formula	space group	functional	result
InS	P63mc	r2SCAN+D3(BJ)-ATM	lowest optical phonon at the zone centre (negative if imaginary) 13.15 cm⁻¹
Ni3Au5	P4mm	PET-OMat-S (machine-learned potential)	formation energy 0.0 eV per atom